PET-OMAD-S (machine-learned potential) predicts that Ga₂H₂Sr (P3̄m1, No. 164) has an isotropic shear modulus μ (Hill approximation) of 37.35 GPa, an E_VRH of 88.11 GPa, a c11 of 118.4 GPa, a c12 of 31.51 GPa, a c13 of 19.74 GPa and a c33 of 59.75 GPa.
HSE12 predicts that Pb₂SSeSnTe (C2, No. 5) has a theoretical bandgap energy of 0.68 eV.